Crystal, Space group, Functional, Remark, Bulk modulus [GPa]
Al2CoTi, R-3m, EAM (force field), doubtful: the cell is unstable against strain in DFT, 85
Co4TaTi5, P4/mmm, EAM (force field), -, 127
LiGaPb2O6, P-31m, GGA-PBEsol, -, 136
S3Se, P1, r²SCAN+D3(BJ), -, 15